DFT results

When ZrHf2C2N (space group C2) is calculated with LDA (remark: doubtful: it includes the strain energy of another functional's geometry), the mixing enthalpy with respect to Immm ZrHf2N3 and Immm ZrHf2C3 is -54.91 meV per atom.